Computed values

We ran DFT-r2SCAN on Nb₃V₂Si₃ in P6₃/mcm, No. 193 and found that its density of electronic states at εF is 0.69 per eV per atom.

We ran r2SCAN+rVV10 on La₄Ag₅Sb₇ in I4̄2m, No. 121 and found that its density of electronic states at εF is 0.16 per eV per atom.

When ZrIn in P4/mmm, No. 123 is calculated with DFT-r2SCAN, the density of electronic states at εF is 0.58 per eV per atom.

We ran DFT-r2SCAN on Y₂ScZn₃ in P3̄m1, No. 164 and found that its density of electronic states at εF is 0.82 per eV per atom.

When Li₃Ni₂PtO₆ in C2/m, No. 12 is calculated with r2SCAN+U, the density of electronic states at εF is 0.48 per eV per atom.

We ran DFT-r2SCAN on Zr₂AgGa₃ in Cm, No. 8 and found that its density of electronic states at εF is 0.34 per eV per atom.

We ran DFT-r2SCAN on ScZnIn2 in Ama2 and found that its density of electronic states at εF is 0.31 per eV per atom.

When Pd₂Pt₃Sn₂ in C2/m, No. 12 is calculated with DFT-r2SCAN, the density of electronic states at εF is 0.41 per eV per atom.

We ran DFT-r2SCAN on W₈Mo₂Fe in C2/m, No. 12 and found that its density of electronic states at εF is 0.41 per eV per atom.

When Ti₂TaV₂B₆ in Cmmm, No. 65 is calculated with DFT-r2SCAN, the density of electronic states at εF is 0.23 per eV per atom.

We ran r2SCAN+U on double perovskite La₂CuIrO₆ in P1̄, No. 2 and found that its density of electronic states at εF is 0.062 per eV per atom.

When PbCuOsO₅ in C2/c, No. 15 is calculated with r2SCAN+U, the density of electronic states at εF is 0.060 per eV per atom.

When FeNi₃Pd in P1̄, No. 2 is calculated with DFT-r2SCAN, the density of electronic states at εF is 0.67 per eV per atom.

We ran DFT-r2SCAN on LaYCo₂Si₄ in Pm, No. 6 and found that its density of electronic states at εF is 0.40 per eV per atom.

When Ba₂In₃Ge in Pmm2, No. 25 is calculated with DFT-r2SCAN, the density of electronic states at εF is 0.40 per eV per atom.

We ran DFT-r2SCAN on CoPd5Se in P4/mmm and found that its density of electronic states at εF is 0.38 per eV per atom.